Computed values

We ran revPBE on a (110)-oriented surface of B2 YAu (5.1 Å film) and found that its density of states within about 0.2 eV of the Fermi level is 0.971 states/eV per atom.